First-principles data

crystal  space group  case  theory  remark  site-projected net spin of p character (PAW sphere) [electrons]
wurtzite GaN  P6₃mc, #186  defect pair of a Li interstitial defect and a Li atom occupying a Ga lattice site, charge 0, spin 1/2, about Cs symmetry, nucleus: Li with 3 N at 1.96 to 2.05 Å, 1 Li at 2.03 Å and 4 Ga at 2.43 to 2.62 Å, part of the defect, 1.96 Å from the atom with the most spin  HSE  -  0.004
HfO2  Pca21  Ti on Hf's site, charge +2, spin 1, about C1 symmetry, nucleus: O with 1 Ti at 1.91 Å and 2 Hf at 2.23 to 2.54 Å, 2.78 Å from the atom with the most spin  HSE  a lower, rearranged state exists; the electron may be partly the host's own  0.411